Relaxed structures from a DFT study of interstitial B at the Si core of the 90° Shockley partial in SiC (F-43m)

They can include metastable forms and reference structures, such as a clean host or a free molecule. Learned potentials proposed many of the starting structures, and made any amorphous part.

The defect in the dipole's cell (BC288Si288, charge +1), relaxed in r2SCAN:
577
Lattice="15.0888 -15.1411 0.0158 16.9147 15.1411 -0.0209 0 0 12.3218" pbc="T T T"
C 12.054 -10.407 0.013
Si 13.835 -9.77 0.011
C 8.436 -7.881 0.022
C 13.821 -7.872 0.01
Si 10.234 -7.232 0.013
Si 15.608 -7.249 0.006
C 15.646 -5.356 0.006
C 20.929 -5.39 0.005
C 10.255 -5.302 0.012
Si 22.7 -4.791 0.021
Si 6.554 -4.722 0.013
Si 12.088 -4.683 0.023
Si 17.438 -4.732 0.002
C 22.755 -2.905 0.023
C 27.838 -2.915 0.008
Si 2.838 -2.198 0.009
C 2.603 -0.309 0.029
Si 0.798 0.325 0.003
Si 6.031 0.358 0.005
C 27.269 2.162 0.007
Si 29.043 2.835 -0.005
Si 12.855 2.923 -0.006
C 18.161 4.738 0
C 23.551 4.681 0.031
C 12.875 4.78 0
Si 25.352 5.33 0.007
Si 14.639 5.391 0
Si 19.953 5.352 0.005
C 9.339 7.238 -0.007
C 19.956 7.249 0.004
C 14.633 7.263 0.004
Si 11.102 7.854 0.016
Si 16.395 7.893 -0.001
Si 21.739 7.875 0.01
C 11.076 9.715 0.046
C 16.349 9.777 -0.004
C 21.696 9.776 0
Si 12.82 10.358 0.005
Si 18.108 10.409 -0.007
C 18.005 12.298 -0.015
Si 14.46 12.911 -0.017
Si 11.003 0.523 0.122
Si 23.551 2.755 0.066
Si 24.523 -2.325 0.169
C 25.058 -0.5 0.605
Si 8.865 0.484 1.061
C 26.59 -0.492 1.317
C 13.051 -12.93 1.548
C 14.737 -10.399 1.549
C 20.035 -10.38 1.53
Si 16.506 -9.768 1.547
C 16.491 -7.881 1.545
C 21.779 -7.897 1.536
Si 18.263 -7.253 1.543
Si 23.546 -7.299 1.548
C 18.295 -5.37 1.543
Si 20.071 -4.758 1.544
Si 9.28 -4.714 1.522
Si 14.78 -4.718 1.548
C 8.909 -2.874 1.547
C 20.157 -2.873 1.539
C 14.906 -2.822 1.549
Si 16.726 -2.195 1.539
Si 11.679 -1.912 1.528
C 22.181 -0.384 1.489
C 16.97 -0.309 1.525
Si 18.789 0.313 1.497
Si 30.167 0.316 1.512
C 3.262 2.225 1.533
C 18.978 2.201 1.527
C 8.485 2.279 1.451
C 13.719 2.298 1.537
Si 20.807 2.801 1.534
Si 4.988 2.891 1.516
Si 15.479 2.893 1.537
Si 10.225 2.96 1.512
C 20.846 4.703 1.544
C 26.245 4.67 1.542
C 10.225 4.799 1.531
C 15.518 4.766 1.541
Si 6.702 5.386 1.505
Si 11.996 5.392 1.54
Si 17.289 5.382 1.54
C 17.287 7.267 1.541
Si 13.744 7.88 1.546
Si 19.061 7.889 1.542
C 13.705 9.753 1.548
C 19.016 9.783 1.538
Si 15.451 10.399 1.537
Si 20.785 10.418 1.537
C 15.357 12.283 1.525
Si 17.09 12.933 1.525
C 16.88 14.825 1.519
Si 14.812 -12.29 1.551
Si 11.13 -9.798 1.555
C 11.127 -7.875 1.552
Si 7.513 -7.264 1.563
Si 12.928 -7.242 1.551
C 23.541 -5.451 1.558
C 7.483 -5.355 1.555
C 12.966 -5.334 1.552
Si 25.288 -4.839 1.624
C 3.77 -2.826 1.56
Si 21.931 -2.275 1.553
Si 26.961 -2.328 1.555
Si 5.525 -2.162 1.565
C 5.316 -0.275 1.599
C 11.954 -0.097 1.588
Si 3.461 0.341 1.561
Si 13.655 0.44 1.56
Si 26.271 2.729 1.554
Si 22.649 5.316 1.57
C 11.986 7.249 1.554
C 22.644 7.231 1.553
C 25.261 -2.996 1.714
C 24.39 2.107 1.657
B 9.79 -1.691 1.81
Si 23.927 0.231 1.87
C 9.223 -0.443 2.738
C 29.273 -0.332 3.012
Si 21.355 0.267 3.02
Si 27.399 0.267 2.964
Si 7.6 2.911 3
C 7.591 4.769 3.035
C 15.713 -12.923 3.089
Si 17.462 -12.285 3.091
C 12.05 -10.415 3.091
C 17.395 -10.402 3.085
Si 13.833 -9.775 3.088
Si 19.151 -9.766 3.078
C 8.434 -7.887 3.1
C 13.821 -7.876 3.088
C 19.133 -7.894 3.081
Si 15.608 -7.251 3.085
Si 20.898 -7.283 3.078
Si 10.229 -7.227 3.087
C 15.647 -5.359 3.086
C 20.906 -5.425 3.084
C 10.238 -5.282 3.074
Si 22.67 -4.85 3.091
Si 6.584 -4.705 3.105
Si 12.079 -4.673 3.076
Si 17.437 -4.733 3.083
C 22.679 -3.024 3.089
C 27.841 -2.902 3.103
C 12.235 -2.763 3.112
C 17.549 -2.845 3.082
Si 2.829 -2.201 3.099
Si 14.093 -2.166 3.107
Si 19.34 -2.224 3.078
C 2.613 -0.309 3.088
C 14.365 -0.284 3.119
C 19.564 -0.336 3.058
Si 0.812 0.326 3.072
Si 16.159 0.337 3.093
Si 10.977 0.425 3.067
C 16.315 2.225 3.078
C 21.669 2.155 3.098
C 27.245 2.167 3.066
C 5.845 2.317 3.062
C 11.049 2.283 3.053
Si 18.11 2.846 3.075
Si 29.031 2.824 3.062
Si 12.831 2.89 3.07
C 18.166 4.738 3.079
C 23.547 4.678 3.131
C 12.858 4.757 3.081
Si 25.352 5.324 3.09
Si 9.347 5.394 3.069
Si 14.631 5.379 3.08
Si 19.958 5.353 3.084
C 9.337 7.245 3.079
C 14.626 7.254 3.085
C 19.962 7.256 3.083
Si 11.104 7.848 3.1
Si 16.391 7.888 3.082
Si 21.748 7.882 3.09
C 11.085 9.698 3.128
C 16.345 9.773 3.079
C 21.713 9.805 3.084
Si 12.819 10.36 3.095
Si 18.104 10.406 3.078
C 17.999 12.295 3.069
Si 14.454 12.92 3.057
C 6.457 -2.716 3.155
Si 8.28 -2.307 3.157
Si 6.018 0.462 3.189
Si 23.539 2.754 3.187
Si 24.358 -2.35 3.266
C 23.851 -0.516 3.731
Si 8.149 0.405 4.191
C 22.315 -0.505 4.406
C 26.734 -0.379 4.549
C 8.478 2.24 4.511
C 13.037 -12.933 4.624
Si 14.806 -12.295 4.628
C 14.733 -10.403 4.629
C 20.035 -10.378 4.623
Si 11.148 -9.776 4.631
Si 16.503 -9.772 4.626
C 11.135 -7.863 4.626
C 16.487 -7.885 4.626
C 21.781 -7.897 4.616
Si 18.26 -7.258 4.621
Si 23.547 -7.29 4.635
Si 7.532 -7.247 4.643
Si 12.93 -7.236 4.624
C 18.289 -5.378 4.623
C 23.543 -5.436 4.643
C 7.522 -5.315 4.64
C 12.962 -5.332 4.618
Si 20.064 -4.772 4.622
Si 9.342 -4.688 4.638
Si 14.778 -4.722 4.625
C 20.143 -2.898 4.621
C 3.745 -2.841 4.649
C 9.342 -2.759 4.638
C 14.914 -2.832 4.637
Si 21.913 -2.332 4.612
Si 26.955 -2.271 4.632
Si 16.726 -2.199 4.628
Si 11.297 -2.133 4.636
C 16.972 -0.314 4.629
Si 3.412 0.337 4.644
Si 18.768 0.316 4.607
Si 30.146 0.314 4.572
Si 13.476 0.357 4.643
C 3.258 2.227 4.618
C 13.654 2.235 4.617
C 18.966 2.206 4.619
Si 20.788 2.817 4.623
Si 26.341 2.808 4.639
Si 4.987 2.895 4.612
Si 10.215 2.903 4.594
Si 15.445 2.856 4.615
C 15.498 4.741 4.62
C 20.842 4.718 4.629
C 26.28 4.713 4.625
C 10.218 4.763 4.605
Si 6.705 5.381 4.584
Si 11.988 5.376 4.625
Si 17.279 5.367 4.619
C 11.983 7.237 4.637
C 17.281 7.256 4.621
C 22.654 7.252 4.634
Si 13.743 7.871 4.627
Si 19.057 7.881 4.624
C 13.706 9.744 4.628
C 19.012 9.774 4.619
Si 15.449 10.399 4.618
Si 20.78 10.411 4.628
C 15.354 12.288 4.605
Si 17.09 12.934 4.607
C 16.88 14.827 4.585
Si 25.297 -4.828 4.683
C 25.276 -2.977 4.739
Si 5.481 -2.16 4.68
C 5.165 -0.287 4.673
C 11.585 -0.25 4.68
C 24.561 2.141 4.742
Si 22.647 5.334 4.652
Si 24.991 0.258 4.954
C 7.839 -0.312 5.939
Si 21.528 0.257 6.05
Si 8.291 -2.163 6.133
C 19.654 -0.341 6.105
C 29.356 -0.335 6.127
Si 27.565 0.266 6.083
C 5.885 2.243 6.135
C 21.701 2.156 6.139
C 11.086 2.349 6.149
Si 7.606 2.896 6.082
C 7.591 4.758 6.111
Si 9.348 5.381 6.143
Si 14.458 12.911 6.145
C 15.708 -12.922 6.17
Si 17.458 -12.284 6.169
C 12.053 -10.407 6.173
C 17.396 -10.398 6.166
Si 13.834 -9.77 6.171
Si 19.15 -9.75 6.157
C 8.437 -7.882 6.183
C 13.819 -7.871 6.168
C 19.139 -7.877 6.16
Si 15.607 -7.25 6.167
Si 20.909 -7.265 6.157
Si 10.235 -7.241 6.171
C 15.643 -5.359 6.167
C 20.929 -5.391 6.164
C 10.261 -5.328 6.16
Si 22.7 -4.792 6.181
Si 6.577 -4.706 6.185
Si 12.081 -4.707 6.162
Si 17.436 -4.735 6.164
C 22.756 -2.906 6.184
C 27.837 -2.916 6.169
C 6.492 -2.814 6.185
C 12.179 -2.811 6.155
C 17.553 -2.846 6.166
Si 2.835 -2.198 6.188
Si 14.04 -2.188 6.163
Si 19.351 -2.224 6.155
C 2.608 -0.308 6.19
C 14.308 -0.306 6.163
Si 0.801 0.326 6.164
Si 16.114 0.328 6.152
Si 6.055 0.353 6.167
C 16.291 2.216 6.158
C 27.269 2.161 6.168
Si 18.093 2.844 6.156
Si 23.551 2.755 6.228
Si 29.042 2.835 6.156
Si 12.838 2.906 6.159
C 18.157 4.734 6.162
C 23.551 4.682 6.193
C 12.871 4.768 6.164
Si 25.351 5.33 6.169
Si 14.633 5.382 6.162
Si 19.952 5.353 6.167
C 9.338 7.234 6.155
C 14.631 7.257 6.167
C 19.959 7.251 6.166
Si 11.1 7.852 6.179
Si 16.393 7.889 6.162
Si 21.745 7.881 6.173
C 11.075 9.713 6.207
C 16.348 9.775 6.159
C 21.711 9.784 6.164
Si 12.819 10.357 6.167
Si 18.107 10.408 6.16
C 18.002 12.298 6.155
Si 24.523 -2.325 6.33
Si 10.931 0.509 6.294
C 25.058 -0.5 6.766
Si 8.831 0.491 7.312
C 26.589 -0.492 7.478
C 9.399 -2.74 7.631
C 8.46 2.301 7.616
C 13.051 -12.929 7.708
Si 14.812 -12.289 7.711
C 14.737 -10.398 7.71
C 20.035 -10.375 7.684
Si 11.13 -9.799 7.717
Si 16.506 -9.769 7.707
C 11.126 -7.879 7.714
C 16.49 -7.882 7.706
C 21.78 -7.898 7.691
Si 18.263 -7.255 7.702
Si 23.546 -7.299 7.707
Si 7.538 -7.234 7.726
Si 12.925 -7.244 7.712
C 23.541 -5.451 7.718
C 18.294 -5.374 7.703
C 7.538 -5.299 7.716
C 12.958 -5.339 7.712
Si 20.071 -4.761 7.704
Si 9.357 -4.667 7.683
Si 14.77 -4.724 7.708
C 20.16 -2.876 7.7
C 3.803 -2.814 7.724
C 14.879 -2.83 7.708
Si 21.933 -2.276 7.714
Si 26.96 -2.328 7.716
Si 5.588 -2.151 7.742
Si 16.707 -2.202 7.699
Si 11.336 -2.144 7.694
C 22.183 -0.385 7.65
C 11.768 -0.294 7.746
C 16.952 -0.316 7.685
Si 3.473 0.344 7.719
Si 13.516 0.336 7.718
Si 18.779 0.31 7.658
Si 30.167 0.317 7.672
C 3.263 2.228 7.69
C 13.659 2.225 7.699
C 18.972 2.199 7.688
Si 26.271 2.729 7.715
Si 20.805 2.803 7.695
Si 4.987 2.898 7.67
Si 10.21 2.946 7.68
Si 15.438 2.855 7.7
C 15.499 4.74 7.702
C 20.85 4.709 7.705
C 26.245 4.67 7.703
C 10.223 4.791 7.695
Si 22.655 5.327 7.731
Si 6.703 5.385 7.657
Si 11.992 5.383 7.703
Si 17.278 5.37 7.702
C 11.985 7.243 7.715
C 17.285 7.26 7.703
C 22.662 7.252 7.714
Si 13.742 7.875 7.707
Si 19.063 7.89 7.704
C 13.704 9.75 7.71
C 19.026 9.787 7.7
Si 15.449 10.397 7.699
Si 20.802 10.429 7.703
C 15.353 12.283 7.687
Si 17.085 12.933 7.688
C 16.879 14.825 7.679
Si 25.288 -4.839 7.785
C 5.337 -0.263 7.763
C 24.391 2.108 7.819
C 25.261 -2.996 7.875
Si 23.928 0.231 8.031
C 9.107 -0.285 9.049
Si 27.399 0.268 9.125
C 15.714 -12.922 9.249
C 17.396 -10.402 9.246
Si 19.152 -9.765 9.237
C 19.134 -7.894 9.241
Si 15.607 -7.252 9.247
Si 20.899 -7.285 9.237
C 15.644 -5.361 9.246
C 20.906 -5.426 9.243
C 10.247 -5.295 9.246
Si 17.435 -4.736 9.243
C 22.68 -3.024 9.25
C 17.548 -2.849 9.236
Si 2.836 -2.198 9.248
Si 19.339 -2.227 9.234
Si 8.595 -2.105 9.203
C 2.614 -0.306 9.243
C 19.564 -0.338 9.213
C 29.273 -0.332 9.172
Si 0.813 0.327 9.229
Si 16.128 0.329 9.242
Si 21.355 0.267 9.178
C 11.026 2.24 9.216
C 16.299 2.216 9.236
C 27.245 2.167 9.227
C 5.826 2.346 9.223
Si 18.101 2.843 9.233
Si 29.032 2.825 9.223
Si 7.583 2.938 9.165
Si 12.802 2.862 9.234
C 12.85 4.739 9.241
C 18.163 4.737 9.239
C 7.585 4.79 9.196
Si 9.345 5.398 9.228
Si 14.622 5.367 9.241
Si 19.959 5.358 9.244
C 9.337 7.249 9.24
C 14.624 7.247 9.245
C 19.972 7.265 9.243
Si 16.389 7.884 9.242
Si 21.764 7.903 9.25
C 16.346 9.771 9.238
C 21.748 9.829 9.242
Si 18.106 10.407 9.236
C 18.002 12.296 9.225
Si 14.453 12.92 9.218
Si 17.464 -12.285 9.25
C 12.05 -10.414 9.253
Si 13.832 -9.773 9.251
C 8.438 -7.881 9.263
C 13.819 -7.874 9.251
Si 10.231 -7.226 9.253
Si 22.67 -4.85 9.251
Si 12.073 -4.693 9.256
Si 6.637 -4.641 9.263
C 27.84 -2.901 9.264
C 12.157 -2.794 9.268
C 6.627 -2.671 9.265
Si 14.033 -2.181 9.252
C 14.318 -0.3 9.267
Si 10.882 0.354 9.251
C 21.669 2.156 9.256
Si 23.54 2.757 9.347
C 23.549 4.682 9.292
Si 25.352 5.329 9.251
Si 11.104 7.849 9.26
C 11.085 9.699 9.289
Si 12.819 10.361 9.255
Si 24.359 -2.35 9.427
Si 6.005 0.496 9.365
C 23.851 -0.516 9.892
Si 8.099 0.504 10.383
C 22.314 -0.505 10.565
C 26.734 -0.378 10.71
Si 30.146 0.314 10.731
C 8.449 2.307 10.702
Si 10.204 2.907 10.749
Si 6.703 5.389 10.75
C 16.881 14.828 10.744
C 13.037 -12.932 10.784
Si 14.806 -12.295 10.789
C 14.734 -10.403 10.791
C 20.033 -10.37 10.788
Si 11.148 -9.774 10.795
Si 16.504 -9.772 10.787
C 11.135 -7.861 10.793
C 16.488 -7.885 10.787
C 21.781 -7.892 10.78
Si 18.261 -7.258 10.782
Si 23.547 -7.287 10.795
Si 7.536 -7.235 10.804
Si 12.931 -7.234 10.793
C 18.289 -5.379 10.784
C 23.543 -5.433 10.804
C 7.534 -5.301 10.804
C 12.962 -5.33 10.796
Si 20.065 -4.773 10.782
Si 25.297 -4.827 10.843
Si 9.35 -4.66 10.801
Si 14.778 -4.721 10.787
C 20.143 -2.899 10.779
C 3.763 -2.836 10.779
C 14.913 -2.83 10.774
C 9.381 -2.728 10.831
Si 21.913 -2.332 10.771
Si 26.955 -2.27 10.793
Si 5.513 -2.152 10.775
Si 16.724 -2.199 10.775
Si 11.303 -2.132 10.834
C 5.148 -0.285 10.831
C 11.615 -0.256 10.85
C 16.97 -0.314 10.772
Si 3.404 0.336 10.802
Si 18.768 0.316 10.758
Si 13.48 0.355 10.803
C 3.253 2.228 10.781
C 13.656 2.234 10.778
C 18.966 2.206 10.774
Si 20.789 2.819 10.781
Si 26.342 2.809 10.799
Si 4.978 2.906 10.775
Si 15.444 2.856 10.775
C 15.499 4.741 10.78
C 20.844 4.72 10.788
C 26.28 4.715 10.785
C 10.218 4.768 10.763
Si 22.649 5.338 10.812
Si 11.987 5.377 10.782
Si 17.28 5.368 10.78
C 11.984 7.239 10.796
C 17.283 7.257 10.781
C 22.658 7.258 10.795
Si 13.743 7.872 10.786
Si 19.06 7.884 10.782
C 13.707 9.744 10.788
C 19.017 9.778 10.775
Si 15.45 10.399 10.777
Si 20.788 10.416 10.775
C 15.355 12.289 10.763
Si 17.091 12.934 10.763
C 25.276 -2.976 10.9
C 24.562 2.142 10.902
Si 24.991 0.259 11.115
C 7.801 -0.293 12.094
Si 8.159 -2.159 12.216
Si 21.528 0.257 12.208
Si 27.565 0.266 12.244
C 15.707 -12.923 12.332
Si 17.456 -12.284 12.332
C 17.396 -10.397 12.329
Si 19.15 -9.749 12.323
C 19.139 -7.876 12.324
Si 20.909 -7.264 12.321
C 6.416 -2.826 12.312
C 12.255 -2.783 12.319
C 17.553 -2.842 12.32
Si 14.098 -2.173 12.311
Si 19.352 -2.222 12.312
C 14.356 -0.287 12.317
C 19.653 -0.339 12.26
C 29.357 -0.335 12.288
Si 16.145 0.338 12.303
C 5.878 2.248 12.302
C 16.308 2.225 12.315
C 21.701 2.156 12.298
C 11.095 2.365 12.303
Si 18.103 2.848 12.313
Si 7.596 2.917 12.252
C 7.587 4.772 12.287
Si 9.348 5.387 12.302
